First-principles data

1. BiB3S6 [Pa-3]: r2SCAN+rVV10 enthalpy of formation -0.46 eV/atom
2. RbCr2Te4 [R-3m]: r2SCAN+D4 E_exf per unit area 29.3 meV Å⁻², exfoliation energy E_exf (dispersion term omitted) 16.1 meV Å⁻²
3. SrNiO3 [C2/m]: r2SCAN+U enthalpy of formation -1.82 eV/atom
4. K4Na4Tl3InAl4F24 [P-42m]: r2SCAN+rVV10 mass per unit volume 4.75 g/cm3, energy relative to the most stable decomposition products 7 meV atom⁻¹
5. Na3Dy4Cu24PtO32 [Cm]: r2SCAN+U modulus of rigidity (G) 45 GPa, elastic modulus 124 GPa
6. BaPdZn [P63/mmc]: GGA-PBEsol modulus of rigidity (G) 17 GPa, elastic modulus 46 GPa
7. Ba2Mg4Pt2Cu7 [R-3m]: r2SCAN meta-GGA enthalpy of formation -0.28 eV/atom
8. (0001)-oriented Ti2CO surface [R-3m]: r2SCAN meta-GGA surface energy 1.73 J m⁻²